First-principles data

## amorphous SiO2 with 4.1 OH per nm², (cyclopentadienyl)tris(dimethylamido)hafnium adsorbed on a full inhibitor layer of butyltrihydroxysilane (bound by Si(nBu)(OH)3 + H* → SiC4H11O2* + H2O; 2.8 per nm²), 1.45 nm² cell
HSE06-D3(BJ)//r2SCAN+rVV10 results
remark: not checked against measurements; one patch of a glass that a learned potential made; the slab has a lower form
molecular adsorption energy (negative if bound): -1.00 eV

## Cu_i in amorphous La2O3, EF = E_CBM − Eg/2
DD-PBE0 on r2SCAN geometries results
remark: not checked against measurements; a learned potential made the glass
most stable charge state: 1 e

## amorphous Si3N4 with surface densities of 4.3 NH2 and 4.3 NH per nm², reaction N-H* + HfCl4 → N-HfCl3* + HCl at a full inhibitor layer of benzenethiol (bound by PhSH + NH2* → C6H5S* + NH3; 3.4 per nm²), less one molecule per cell,, 1.16 nm² supercell, gas pressure 10 Pa
transition-state theory on r2SCAN+rVV10 results
remark: not checked against measurements; its edge-sharing tetrahedra may be unusually reactive; one patch of a glass that a learned potential made; the slab has a lower form; with estimated vibrations
Arrhenius activation energy of the reaction from the adsorbed state (250 °C): 1.52 eV
log10 of the prefactor of the reaction from the adsorbed state in s⁻¹ (250 °C): 13.1
log10 of the rate constant of the reaction from the adsorbed state in s⁻¹ (250 °C): -1.5
log10 of the reverse rate constant in s⁻¹ (250 °C): 7.2
Arrhenius activation energy of desorption of the gaseous product (250 °C): 0.40 eV
log10 of the prefactor of desorption of the gaseous product in s⁻¹ (250 °C): 15.8

## gas-phase reaction Ir(iPr-amd)(chd) → Ir(chd) + iPr-amd, chd: 1,3-cyclohexadiene, iPr-amd: N,N'-diisopropylacetamidinato
a collision-limit estimate on r2SCAN-D4//PBE0-D3(BJ) results
remark: not checked against measurements
log10 of an upper bound on the high-pressure rate constant in s⁻¹ (200 °C): -30.6
log10 of an upper bound on the high-pressure rate constant in s⁻¹ (300 °C): -21.5
log10 of an upper bound on the high-pressure rate constant in s⁻¹ (400 °C): -15.1